Calculated properties

Calculations on Hf(OiPr)4 adsorbed on amorphous SiO2 with 4.1 F per nm² (molecularly adsorbed at 0.69 per nm²) with r²SCAN+rVV10 (remark: one small patch, and a learned potential made the glass; the surface is metastable, as it has a lower form) yield an energy cost of deforming the surface to its adsorbed geometry of 3.48 eV, an adsorbate distortion energy of 1.45 eV, an interaction energy of the strained adsorbate and surface in the distortion/interaction analysis of -6.29 eV and a change in nonlocal dispersion energy on adsorption of -0.77 eV.
Calculations on SiMe2(NMe2)2 adsorbed on fluorinated α-Al2O3(0001), with 15.3 bridging F per nm² (molecularly adsorbed at 0.73 per nm²) with r²SCAN+rVV10 yield an energy cost of deforming the surface to its adsorbed geometry of 0.01 eV, an adsorbate distortion energy of 0.07 eV, an interaction energy of the strained adsorbate and surface in the distortion/interaction analysis of -0.55 eV and a change in nonlocal dispersion energy on adsorption of -0.41 eV.
Calculations on H2O2 adsorbed on Si(100)-(2×1), with one H on each dimer atom (coverage 0.85 per nm², intact) with r²SCAN+rVV10 (remark: at best metastable, as a reacted form is lower in r2SCAN+rVV10) yield an energy cost of deforming the surface to its adsorbed geometry of 0.01 eV, an adsorbate distortion energy of 0.00 eV, an interaction energy of the strained adsorbate and surface in the distortion/interaction analysis of -0.32 eV, a change in nonlocal dispersion energy on adsorption of -0.13 eV, a change in zero-point vibrational energy on adsorption of 0.03 eV and a highest adsorbate harmonic frequency of 3657 cm^-1.
Calculations on TiCl<sub>4</sub> adsorbed on aminated monoclinic HfO<sub>2</sub>(001), with 3.8 bridging NH<sub>2</sub> and 3.8 bridging OH per nm² (molecularly adsorbed at 0.95 per nm²) with r²SCAN+rVV10 (remark: the surface is metastable, as it has a lower form) yield an energy cost of deforming the surface to its adsorbed geometry of 0.87 eV, an adsorbate distortion energy of 1.63 eV, an interaction energy of the strained adsorbate and surface in the distortion/interaction analysis of -4.43 eV, a change in nonlocal dispersion energy on adsorption of -0.59 eV, a change in zero-point vibrational energy on adsorption of 0.03 eV and a highest adsorbate harmonic frequency of 637 cm^-1.